Within one-shot HSE06 on r²SCAN+rVV10 orbitals and geometries, a free-standing (100) film of 5 cation layers cut from θ (C2/m) Al2O3 (indexed on a 11.8 × 2.9 × 5.6 Å cell, bare) (remark: not checked against measurements) is found to have a surface energy per unit area (mean of both faces) of 0.98 J/m^2, an energy relative to the bulk α (corundum, R-3c) phase of 244.9 meV per cation and an energy of the crystal that it was cut from relative to the bulk α (corundum, R-3c) phase of 45.1 meV per cation.
a polar o-phase (Pca21) ZrO2 (011) film with 6 layers of metal ions and vacuum on both sides (polarization along c, 1 F⁻ adsorbed on the positive surface and 1 O replaced by F on the negative surface per 38 Å² cell) was studied in PBEsol on r²SCAN+rVV10 geometries (remark: not checked against measurements), where its surface energy per unit area (mean of both faces, relative to the crystal and free HF and H2O at 0 K) equals 0.85 J/m^2, its energy above the monoclinic bulk (space group P21/c), with HF and H2O referenced to the free molecules at 0 K equals 386.9 meV per cation, its relative energy of the parent bulk polymorph, referenced to bulk monoclinic P21/c equals 52.3 meV per cation and its E_vac(P+ face) − E_vac(P− face) equals 1.74 eV.